Simulation summary

According to LDA, a freestanding sheet of Ge4SSeTe2 (Pm, no. 6) (2 monolayers) (remark: doubtful) has an ionization energy of 4.84 eV.

According to LAK, a slab model of the (11-20) surface of BeSiP2 (roughly 11 angstroms thick, using the ordered phase's crystallographic axes, outermost phosphorus atoms replaced by antimony) has an ionization energy of 5.12 eV.

At the PBEsol level, the (010) surface of FeNiF4 (Cmmm) (10.1 Å film) shows a surface energy of 0.40 J/m².

As measured, undoped GaAs (F-43m) has a band gap of 1.43 eV (bulk). According to HSE06@PBE, Sb substituting for As in zinc-blende GaAs (F-43m) (1 in 16) has a calculated widest gap near the Fermi level of 1.123 eV and a calculated gap between filled and empty levels of 1.123 eV.

According to PBE, F substituting for O in ZnCr2O4 (I41/amd) (1 in 16) (remark: doubtful: the moment doesn't fit the electron count, so bands are partly filled on this k-mesh) has a calculated widest gap near the Fermi level of 0.974 eV and a calculated gap between filled and empty levels of 0.000 eV.

According to r2SCAN, a neutral Mg vacancy in MgMnO3 (R-3) (40-atom cell, from the pure elements) has a formation energy of 8.67 eV.

At the RPBE level, an Al_Si center in FeB-type TiSi (sublattice concentration 1/16) (remark: doubtful: it includes the strain energy of another functional's geometry) shows a substitution energy of 0.80 eV.

According to PBE, a N_O center (3-fold site) in InGaAl2O6 (R3, no. 146) (16.7% N substitution) has a lattice constant a of 5.121 Å, a lattice constant c of 13.56 Å, a mean distance from the doped site to its 3 nearest neighbours of 2.001 Å and a change in volume per atom of 2.137 %.

According to PBE+D3(BJ), InGa3Al2N6 (Cm, no. 8) (remark: doubtful: it includes the strain energy of another functional's geometry) has a formation energy of -0.68 eV per atom.

At the HSEsol level, a Nb_Ti center in macedonite (PbTiO3) (biaxial ε∥ = +2% on (001), doping level 1/8) shows a calculated widest gap near the Fermi level of 2.573 eV and a calculated gap between filled and empty levels of 0.000 eV.

According to PBEsol, the (110) surface of TiSnS4 (Imma, no. 74) (d_slab = 7.5 Å) has a mean distance to the nearest neighbour of 2.382 Å, a distance between the film's outermost nuclei of 5.690 Å and a shortest distance between two atoms of 2.313 Å.

At the HSE06@PBE level, a freestanding sheet of W2SSe3 (P21/m, no. 11) (2 monolayers) shows an ionization energy of 5.42 eV.

At the GFN1-xTB (tight binding) level, Ge3C (P-4m2, no. 115) shows a density of states within about 0.4 eV of the Fermi level of 0.079 states/eV per atom.

At the LDA level, the (110) surface of SnSiGe2 (I-42d, no. 122) (slab thickness 6.3 Å, H-passivated) shows a calculated smallest direct gap of 1.501 eV.

According to PBEsol, the (100) surface of TaNbN2 (Imm2, no. 44) (d_slab = 7.2 Å) has a surface energy of 3.62 J/m².

At the revPBE+D3(BJ) level, a freestanding sheet of SnCuO2 (P4mm, no. 99) (4 monolayers) (remark: doubtful) shows a density of states within about 0.2 eV of the Fermi level of 0.380 states/eV per atom.

According to r2SCAN, Mg4Ge4SN7 (P1, no. 1) (close dopant pair) has a calculated widest gap near the Fermi level of 1.848 eV and a calculated gap between filled and empty levels of 1.140 eV.

At the PBEsol+D3(BJ) level, a Sn_Sb center (next to 1 Cd and 3 In) in SrInCdSb2 (P3m1, no. 156) (8.33% Sn substitution) shows a density of states within about 0.4 eV of the Fermi level of 0.277 states/eV per atom.

At the PBE level, TaMoGe2Si2 (I41md, no. 109) shows a density of states within about 0.4 eV of the Fermi level of 0.314 states/eV per atom and an energy of mixing from TaGeSi and MoGeSi in the I4mm structure of 14.06 meV/atom.

At the r2SCAN level, the (110) surface of RhCo4 (I4/m) (4.0 Å film) (remark: doubtful: it includes the strain energy of another functional's geometry) shows a surface energy of 2.63 J/m².

At the MACE-MPA-0 (machine-learned potential) level, the (100) surface of HfTi5N6 (C2/m, no. 12) (d_slab = 13.5 Å) shows a surface energy of 2.52 J/m².

At the r2SCAN+rVV10 level, a neutral O_i center in HfZrO4 (I41/a, no. 88) (24-atom supercell, elemental reference states) (remark: doubtful: it includes the strain energy of another functional's geometry) shows a formation energy of 2.01 eV.

At the rVV10 level, a neutral Cu_Ru center in RuCuAl4 (R-3m, no. 166) (cell size N_atoms = 24) shows a density of states within about 0.4 eV of the Fermi level of 0.395 states/eV per atom.

According to PBEsol, BaSrMn2O6 (P-6m2, no. 187) (remark: not the ground state) has a density of 5.566 g/cm³, a mean distance to the nearest neighbour of 2.071 Å, a lattice constant a of 5.540 Å, a lattice constant c of 4.836 Å, a mean distance from Ba to its 12 nearest neighbours of 2.876 Å and a mean distance from Sr to its 12 nearest neighbours of 2.875 Å.

According to PBE, the (010) surface of ZrTiSi4 (Amm2, no. 38) (d_slab = 3.6 Å) has a mean distance to the nearest neighbour of 2.434 Å, a distance between the film's outermost nuclei of 4.837 Å and a shortest distance between two atoms of 2.331 Å.

At the PBEsol level, the (110) surface of TaTiC2 (P4/mmm, no. 123) (d_slab = 8.8 Å) shows a density of states within about 0.2 eV of the Fermi level of 0.242 states/eV per atom.

At the PBEsol level, a C_B center in Ni2B (I4/mcm, no. 140) (sublattice concentration 1/8) shows a density of states within about 0.4 eV of the Fermi level of 0.647 states/eV per atom.

According to r2SCAN, SnPbFeTaO6 (F-43m) (remark: not the ground state; doubtful: it includes the strain energy of another functional's geometry) has an energy of mixing from Pb2FeTaO6 and Sn2FeTaO6 in the Fm-3m structure of 0.061 meV/atom.

According to r2SCAN, a neutral v_S center in a sheet of WS2 (+1.2% in-plane biaxial strain, 36-atom supercell) has an electron affinity of 4.45 eV.

At the PBEsol level, the (10-10) surface of LiAgF2 (R-3m, no. 166) (d_slab = 5.1 Å) shows an ionization energy of 5.74 eV.

According to PBEsol+D3(BJ), a sheet of W2S3Se (C2/m) (2 layers) has a calculated band gap of 1.21 eV.

According to PBE, the (100) surface of SnMgO2 (P4/nmm, no. 129) (d_slab = 9.3 Å) has a mean distance to the nearest neighbour of 2.059 Å, a distance between the film's outermost nuclei of 9.283 Å and a shortest distance between two atoms of 1.886 Å.